Calculated properties

CuBe (Pm-3m), (100) surface, 16.0 Å slab, relaxed in the 1×1 cell, cut between atomic planes 1.34 Å apart, with Cu outermost on one side and Be on the other, on the side cut with Cu outermost, for the Be atom 1.28 Å below the outermost atom by DFT (r2SCAN) -> outward relaxation relative to the bulk-terminated position 0.00 angstrom, lateral atomic relaxation from the bulk-truncated position 0.00 angstrom, partial charge from Bader analysis 1.40 e, d_min(Be-Cu) 2.283 angstrom